Computed values

According to LAK on r2SCAN geometries, an O atom (bonded to 1 In, 1 Ga and 2 Zn at 1.79 to 2.35 Å) in amorphous In-Ga-Zn oxide (In:Ga:Zn = 1:3:6) (defect-free, quenched sample 3) (remark: such values missed their lab check; a learned potential made the glass) has a quadrupole coupling C_Q of ¹⁷O of -3.07 MHz. At the detailed balance with unit sticking on r2SCAN+rVV10//rev-vdW-DF2 level, SiH3Cl adsorbed on NiSi(111) exposing both Ni and Si atoms (remark: the same calculation in rev-vdW-DF2 missed its lab check on binding energies) shows a log10 of the desorption rate constant in s⁻¹ (200 °C) of 11.5, a log10 of the desorption rate constant in s⁻¹ (300 °C) of 12.0 and a log10 of the desorption rate constant in s⁻¹ (400 °C) of 12.3. At the DFT-PBEsol level, wurtzite ZnO with S on 4.17% of the anion sites (stress-free, Zn48O46S2 cell) (remark: the same calculation in HSE06 missed its lab check) shows a calculated band gap (counting any defect levels) of 0.73 eV. At the r2SCAN+rVV10//rev-vdW-DF2 level, the surface reaction Mo(CH3)Cl3_ads → MoCl3_ads + CH3_ads over Mo(111) (remark: the same calculation in rev-vdW-DF2 missed its lab check; only an estimate, as no saddle converged; further bonds break past the saddle) shows an activation barrier from the adsorbed reactant of 0.02 eV. According to r2SCAN+rVV10, RuCp2 adsorbed on Si(100)-(2×1), with one Cl on each dimer atom (non-dissociative adsorption, θ = 0.85 nm⁻²) has a shortest nonbonded distance from adsorbate Ru to surface Cl of 3.92 Å. According to r2SCAN-D4/SMD//B3LYP-D4, the aqueous cleavage of the Ti-N bond of Ti(OOH)(OH)2-NHTi(OH)3 (a cluster model of titanium nitride in peroxide) by HF with H3O⁺ (reactants plus 3 explicit H2O, preformed etchant complex conc. 1 M, incoming group attaches to the metal first) (remark: this method missed its lab check; rough, as its top isn't a saddle; the metal has fewer neighbors than in many solids, so may react far more easily than its film; the metal may hold too few waters; ωB97M-V's barriers on metals are below measured ones; forms with a further bridge, which can be much lower, were left out) has a Gibbs energy barrier at 25 °C (largest rise from the reactants or any minimum reached first) of 21.2 kJ/mol and a log10 of the Eyring rate per bond in s⁻¹ (25 °C, 1 mol/L of preassociated etchant) of 9.1. According to TASK, V_O near the a-HfO2/a-SiO2 interface (a-SiO2 side, 3.1 Å from interface 1, site with 2 Si nearest neighbors) (remark: one site in one model; a metastable level in HSE06; the same calculation in HSE06 missed its lab check) has a transition level above valence band of amorphous HfO2 (+2/+1) of 2.42 eV and a transition level above valence band of amorphous HfO2 (+1/0) of 2.38 eV. At the rev-vdW-DF2//r2SCAN+rVV10 level, the reaction Mo(CO)6 → Mo(CO)6* (between the inhibitors) at a full inhibitor layer of isopropanol (bound by iPrOH → C3H7O* + ½ H2; 4.0 per nm²) on clean tungsten (110) surface (lateral cell area: 1.48 nm²) (remark: not checked against measurements; the inhibitors move aside, over an unknown barrier; the top may be a constrained point on the way into the layer) shows a transition-state energy (relative to the separated reactants) of 1.13 eV and an activation barrier (from the adsorbed state) of 1.46 eV. At the r2SCAN+rVV10 level, yttrium substituted on the hafnium site at the 180° domain wall on (100) in ferroelectric Pca2_1 HfO2 (with the tetragonal pattern reversed and the polar layers in register, charge -1, defect at (0, 0, 0) of the non-polar parent's cell, one defect per 51 Å² of wall, wall moving with oxygen crossing the cation plane) (remark: not checked against measurements; uncorrected for its images' field, which can attract the wall) shows a barrier for the wall to step through the defect (easier direction) of 0.042 eV, a barrier for the wall to step through the defect (harder direction) of 0.214 eV, a highest overall climb for the wall to pass the defect (easier direction) of 0.275 eV and a highest overall climb for the wall to pass the defect (harder direction) of 0.287 eV. At the r2SCAN+rVV10 level, monoclinic (P21/c) Hf0.5Zr0.5O2 with Ge on 6.25% of the cation sites (clamped to the polar phase's (111) plane at -2% biaxial strain, in its own lowest orientation, one quasi-random Hf15Zr15Ge2O64 cell) (remark: not checked against measurements; the monoclinic phase is strongly distorted) shows a shortest edge of the pseudocubic cell of 5.032 Å, a middle edge of the pseudocubic cell of 5.136 Å and a longest edge of the pseudocubic cell of 5.346 Å. At the DFT-PBEsol level, Sc-substituted GaN in the layered hexagonal phase, kept flat, with Sc at 50% cation-site occupancy (0% biaxial strain relative to the wurtzite phase's (0001) plane, one Ga24Sc24N48 SQS cell) (remark: not checked against measurements) shows a lattice constant a of 3.380 Å and a lattice constant c of 4.684 Å. At the binary-encounter-Bethe (BEB) theory on Hartree-Fock orbitals with an ωB97M-V threshold level, gaseous InMe2(SH) (name: dimethyl(sulfanyl)indium) (remark: not checked against measurements) shows a total electron-impact ionization cross section at 10 eV of 0.166 Å², a total electron-impact ionization cross section at 12 eV of 1.11 Å², a total electron-impact ionization cross section at 15 eV of 2.63 Å², a total electron-impact ionization cross section at 20 eV of 5.98 Å², a total electron-impact ionization cross section at 30 eV of 10.2 Å² and a total electron-impact ionization cross section at 50 eV of 13.5 Å².